r²SCAN+U+rVV10 run on TlMnCl3 (thallium manganese chloride) [#62] finished: total magnetic moment per atom = 0.00 μB/atom
r2SCAN run on IrZrHf [#62] finished: ρ_calc = 12.65 g/cm^3, energy relative to competing phases = -15 meV/atom, cohesive energy = 7.20 eV/atom, electronic density of states at the Fermi level N(EF) = 0.72 per eV per atom